DFT results

According to r2SCAN meta-GGA, Cu2HgSnS4 [I-42m] (+2% uniaxial strain along [110]) has an energy relative to the unstrained cell of 1.935 meV/atom and a uniaxial stress, positive in tension of 1.466 GPa.
According to DFT-LDA, Bi2O5Zr [Cmc21, no. 36] has a volume of 16 Å³ per atom.
According to vdW-DF3-opt1, Ag3Ga [Pm-3m, no. 221] has a lowest optical phonon at the zone centre (negative if imaginary) of 87.53 cm⁻¹.
At the r2SCAN meta-GGA level, CaRu2GeAs [I4mm] shows a volume of 18 Å³ per atom.
At the HSE06 hybrid DFT level, AlCo4Nb [F-43m, no. 216] (+1.5% uniaxial strain along [001], other dimensions held) (remark: without LO-TO splitting) shows a highest zone-center phonon of 387 cm⁻¹.
According to r²SCAN+SOC, Ti3Pt5 [P4/mmm] has a density of states within about 0.2 eV of the Fermi level of 0.455 states/eV per atom.
At the r2SCAN meta-GGA level, half-Heusler RhSnTa shows a bulk modulus of 181 GPa.
According to PET-OMat-S+D3(BJ) (machine-learned potential), FO2Sb [Cc, no. 9] (remark: without LO-TO splitting) has a highest zone-center phonon of 850 cm⁻¹.